DFT results

PBEsol + dilute-defect thermodynamics run on Al2Ti (Cmmm, No. 65), 0.2 at.% Ti excess, a < b (remark: the same calculation in r2SCAN missed its lab check on diffusion in compounds; a lower path may exist; may not be converged with the cell's size) finished: effective activation energy at 300 °C of diffusion by the Ti interstitial, formation plus migration (along c) = 4.77 eV